{"compound": "apatite-type pentastrontium chloride tris(phosphate)", "system": "at 300 K", "method": "DFT (r2SCAN)", "frequency below which heat is carried (50%) [cm-1]": 41, "frequency below which heat is carried (90%) [cm-1]": 139}
{"compound": "In₂MnSeS₃", "space_group": "P1, triclinic", "system": "at 300 K", "method": "r2SCAN+rVV10", "frequency below which heat is carried (50%) [cm-1]": 34, "frequency below which heat is carried (90%) [cm-1]": 61}